Calculated properties

crystal	case	functional	remark	result
reaction Ir(EtCp)(chd)* → Ir(cyclo[CH2CHCHCHCHCH])(EtCp)* + H* on Ir(111) precovered with 7.4 O per nm²	1.61 nm² cell, chd: 1,3-cyclohexadiene	RPBE//rev-vdW-DF2	includes a transfer of charge that depends on the cell, and is probably overstated; an adsorbed state may be short-lived; the reactant is unbound in this method, so this means little	Ea from the adsorbed reactant 0.70 eV
surface reaction CCCC_ads → CCC_ads + C_ads over Mo(110)	-	rev-vdW-DF2	this method missed its lab check	Ea from the adsorbed reactant 1.38 eV
CH3CH(CH2)NCH* dissociation to CH3CH(CH)NCH* + H* on the CoAl(110) surface exposing both Al and Co	-	optB88-vdW//rev-vdW-DF2	the same calculation in rev-vdW-DF2 missed its lab check	Ea from the adsorbed reactant 0.65 eV
the reaction CHNH2* → CHNH* + H* on Al/Ni-terminated NiAl(110)	-	r²SCAN+rVV10//rev-vdW-DF2	the same calculation in rev-vdW-DF2 missed its lab check	Ea from the adsorbed reactant 1.07 eV
CH3C* → CH2C* + H* on Cu(111)	-	optB88-vdW//rev-vdW-DF2	the same calculation in rev-vdW-DF2 missed its lab check	Ea from the adsorbed reactant 1.23 eV
reaction Si2Cl6* → 2 SiCl3* on Si-terminated hexagonal MoSi2(10-11)	-	RPBE//rev-vdW-DF2	a lower path, on which other bonds change too, may exist; only an estimate, as no saddle converged; the reactant is unbound in this method, so this means little	Ea from the adsorbed reactant 1.79 eV
the reaction Al(N(CH3)2)2I* → Al(N(CH3)2)I* + N(CH3)2* on Al-terminated θ-CuAl2(001)	-	RPBE//rev-vdW-DF2	-	Ea from the adsorbed reactant 0.69 eV; apparent activation energy relative to the gas-phase reactant -0.63 eV
the reaction Mo(NH)Br* → Mo(NH)* + Br* on Mo/N-terminated β-Mo2N(001)	-	r²SCAN+rVV10//rev-vdW-DF2	the same calculation in rev-vdW-DF2 missed its lab check; the saddle has no imaginary mode on a rigid slab; the program warned about an electronic state	Ea from the adsorbed reactant 0.82 eV
the reaction CH2OH* → CH2* + OH* on Al-terminated γ-TiAl(110)	-	rev-vdW-DF2	this method missed its lab check	Ea from the adsorbed reactant 0.43 eV
the reaction Pt(CH3)3(Cp)* → Pt(CH3)2(Cp)* + CH3* on Si-terminated PtSi(011) (axes b < a < c)	-	r²SCAN+rVV10//rev-vdW-DF2	the same calculation in rev-vdW-DF2 missed its lab check	Ea from the adsorbed reactant 0.42 eV; apparent activation energy relative to the gas-phase reactant -0.64 eV
CO2* → CO* + O* on the Si-terminated Mo5Si3(110) surface	-	RPBE//rev-vdW-DF2	the reactant is unbound in this method, so this means little	Ea from the adsorbed reactant 0.41 eV
cyclo[C(C(C)(CH3))CHCHC(C)CHCH]* → cyclo[C(C(C)(CH3))CHCC(C)CHCH]* + H* on Ru(10-11)	-	optB88-vdW//rev-vdW-DF2	the same calculation in rev-vdW-DF2 missed its lab check	Ea from the adsorbed reactant 0.78 eV